Computed values

According to transition-state theory on rev-vdW-DF2//r²SCAN+rVV10, bis(diethylamino)silane adsorbed on methylated amorphous SiO2 (a model of SiOCH), with 2.8 Si-CH3 and 1.4 OH per nm² (1.45 nm² cell, gas at 10 Pa) (remark: not checked against measurements; one patch of a glass that a learned potential made; the slab may have a lower form) has a log10 θ_mol,eq (fractional, non-reactive) at 250 °C of -7.0.